Calculated properties

Crystal; Symmetry; Functional; Remark; Result; experimental value
Cs₂P₃; Fmmm, no. 69; r2SCAN; -; E_form -0.61 eV per atom; -
ScAsP₄; P2₁/m, no. 11; r2SCAN with independent particles and G0W0's gap, where absorption reaches 1 per μm; by direct transitions alone, 0.33 eV above the indirect gap; absorption onset (α = 1 μm⁻¹) 1.06 eV; -
GeH; P6₃/mmc, no. 194; HSE06+D3; -; mean atomic volume 20.3 Å^3/atom; -
KMgAlF₆; Imma, no. 74; r2SCAN; without LO-TO splitting; highest phonon wavenumber at q = 0 (without LO–TO splitting) 652 1/cm; -
ScRu₂Sn; Fm-3m, no. 225; r2SCAN; -; mean atomic volume 16.3 Å^3/atom; -
LiSmSiO₄; I-4, no. 82; r2SCAN; -; mean atomic volume 11.5 Å^3/atom; -
CaSiF₆; R-3, no. 148; r2SCAN; -; "density 2.80 g/cm3; energy above the convex hull of competing phases -65 meV per atom; cohesive energy (E_coh) 5.27 eV per atom"; CaSiF6 (phase not stated): density 2.662 g/cm³ (290.7 K)
PaPt2; I4/mmm; r2SCAN; -; mean atomic volume 19.7 Å^3/atom; -